DFT results

Q: What does rev-vdW-DF2 give for an adsorbed O atom on the Rh(100) surface (weakest-bound of 3 O_ads per cell (5.2 nm⁻²), lowest-energy site, the rest coadsorbed)?
A: The O local vibrational mode (LVM) frequency, lowest of three, host frozen is 154 1/cm, the median of the three oxygen vibration frequencies in the rigid-lattice approximation is 462 1/cm and the largest of the three oxygen vibration frequencies in the rigid-lattice approximation is 518 1/cm.

Q: What does DFT-r2SCAN give for an extra O atom in amorphous Hf41Si11N48 (in one cell, at the highest saddle of the easiest endless path, with nearby atoms Si 1.61, Hf 2.38, Hf 2.43, Hf 2.52 Å away) (remark: a learned potential made the glass; no mode is imaginary here, as the unstable one also moves the host)?
A: The ν_min of the three O modes (host fixed) is 172 1/cm, the O local vibrational mode (LVM) frequency (middle of three, fixed host) is 259 1/cm and the highest of the three local vibrational mode (LVM) frequencies of O in the frozen host is 734 1/cm.

Task: estimate the DFT-r2SCAN result for an excess oxygen atom in a-Ni55W45 (in one cell, at the most stable site, with nearby atoms W 2.07, W 2.07, Ni 2.09, W 2.09, W 2.23 Å away) (remark: a most stable site has a host atom moved to another place, and a lower one may have been missed; a learned potential made the glass).
Answer: ν_min of the three O modes (host fixed) 340 1/cm, O local vibrational mode (LVM) frequency (middle of three, fixed host) 398 1/cm and highest of the three local vibrational mode (LVM) frequencies of O in the frozen host 482 1/cm

Q: What does rev-vdW-DF2 give for the activated complex for oxygen diffusion into the (100) face of iridium (O coverage 1.7 × 10¹⁴ cm⁻², lowest-energy adsorption site ↔ lowest-energy subsurface site no deeper than 2.15 Å) (remark: the real surface reconstructs, unlike this one)?
A: The ν_⊥(O) (lower of two modes perpendicular to the path, fixed host) is 439 1/cm and the frozen-host vibration frequency of the oxygen atom for the harder of its two modes transverse to the path is 505 1/cm.

Task: estimate the rev-vdW-DF2 result for the transition state for diffusion of O into the W(110) surface (the most weakly bound atom of an adsorbed layer of 10.5 O atoms/nm² (6 per cell), with the others left on the surface, between its most stable site up to 2.15 Å deep and that 2.15 to 4.3 Å deep).
Answer: ν_⊥(O) (lower of two modes perpendicular to the path, fixed host) 538 1/cm and frozen-host vibration frequency of the oxygen atom for the harder of its two modes transverse to the path 818 1/cm

Q: What does rev-vdW-DF2 give for an adsorbed O atom on the Pt(111) surface (weakest-bound of 7 O_ads per cell (14.8 nm⁻²), lowest-energy site, the rest coadsorbed) (remark: metastable, as a structure with a displaced host atom lies over 1 eV lower)?
A: The O local vibrational mode (LVM) frequency, lowest of three, host frozen is 372 1/cm, the median of the three oxygen vibration frequencies in the rigid-lattice approximation is 374 1/cm and the largest of the three oxygen vibration frequencies in the rigid-lattice approximation is 437 1/cm.

Task: estimate the rev-vdW-DF2 result for the saddle-point configuration for an inward O hop at the (Al,Ru)-terminated RuAl(110) surface (O overlayer of 5.3 nm⁻² (4/cell), least-bound adatom between its lowest-energy sites at depth ≤ 2.15 Å and at 2.15–4.3 Å, the rest remaining on the surface).
Answer: ν_⊥(O) (lower of two modes perpendicular to the path, fixed host) 416 1/cm and frozen-host vibration frequency of the oxygen atom for the harder of its two modes transverse to the path 594 1/cm

Task: estimate the rev-vdW-DF2 result for the transition state for diffusion of O into the Si-terminated C49-TiSi2(021) surface (axes a < c < b, 1.2 O atoms/nm², between its most stable site up to 2.37 Å deep and that 2.37 to 4.73 Å deep) (remark: the real surface would probably be partly covered by its own adatoms).
Answer: ν_⊥(O) (lower of two modes perpendicular to the path, fixed host) 410 1/cm and frozen-host vibration frequency of the oxygen atom for the harder of its two modes transverse to the path 613 1/cm

Q: What does rev-vdW-DF2 give for O absorbed interstitially just under the Al-terminated NiAl(100) surface (O coverage 10.6 atoms/nm² (7 per cell), most weakly bound atom at its most stable subsurface site within 2.15 Å of the surface, the rest staying adsorbed) (remark: the layer reconstructs the surface, and other reconstructions may be lower; a whole plane shifted sideways, so it may depend on the slab's size; metastable, as a structure with a displaced host atom lies lower)?
A: The O local vibrational mode (LVM) frequency, lowest of three, host frozen is 372 1/cm, the median of the three oxygen vibration frequencies in the rigid-lattice approximation is 441 1/cm and the largest of the three oxygen vibration frequencies in the rigid-lattice approximation is 706 1/cm.